DFT results

r2SCAN predicts that HfZr2TiPt4 (Pmm2, No. 25) has a shear modulus of 58 GPa and a Young's modulus of 158 GPa.
r2SCAN gives NaGeSi2As3 (P63, No. 173) a shear modulus of 30 GPa and a Young's modulus of 75 GPa.